Calculated properties

4H-SiC with aluminum doping of 10^20.7 cm⁻³ for a growth temperature of 1400 °C and an anion share of 1 was studied in VASP (PBEsol) (remark: in holes, at the solubility limit), where its log10 of the doping limit per cm³ equals 19.18.
Within VASP (PBEsol with hybrid band edges), SnSe, doped with 10^16.3 cm⁻³ Ga, grown at 400 °C with anion share 1 (remark: in holes, at the solubility limit) is found to have a log10 of the doping limit per cm³ of 18.57.
Ge:Ga (N_Ga = 10^17.9 cm⁻³, T_growth = 900 °C) was studied in our DFT code (r2SCAN) (remark: in holes, at the solubility limit), where its log10 of the doping limit per cm³ equals 20.94.